Computed values

At the AM05 level, NbMoGe2Si2 in Amm2 shows a N(E) within ~0.2 eV of E_F of 0.303 states/eV per atom.